DFT results

At the HSE06//r²SCAN+rVV10 level, the reaction O(surface) + 2 HF(g) → 2 F(surface) + H2O(g) on fluorinated monoclinic ZrO2 (001) slab, 7.5 bridging F per nm², 3.7 O per nm² replaced by 2 F each (1.07 nm² supercell) (remark: not checked against measurements) shows a coverage-averaged reaction energy, 0 → this coverage of -1.49 eV and a mean reaction energy between 2.8 nm⁻² and this coverage of -1.41 eV.
According to HSE06//r²SCAN+rVV10, the reaction Cl(g) → Cl(surface) on initially bare AlN(10-10), after adsorbing 8.6 Cl per nm² (0.93 nm² cell) (remark: not checked against measurements; a rebuilt layer, which a real surface needn't reach) has a coverage-averaged reaction energy, 0 → this coverage of -3.01 eV.
At the r²SCAN+rVV10 level, the reaction Cl(g) → Cl(surface) on initially clean Au(100) after adsorption of 11.9 Cl atoms per nm² (1.34 nm² supercell) (remark: this method missed its lab check; a rebuilt layer, which a real surface needn't reach) shows a coverage-averaged reaction energy, 0 → this coverage of -2.33 eV.
At the r²SCAN+rVV10 level, the reaction HCl(g) → Cl(surface) + 1/2 H2(g) on initially bare Rh(111), after adsorbing 4.0 Cl per nm² (0.75 nm² cell) (remark: this method missed its lab check; r2SCAN+rVV10's magnetism here may be an artefact) shows a coverage-averaged reaction energy, 0 → this coverage of -1.48 eV.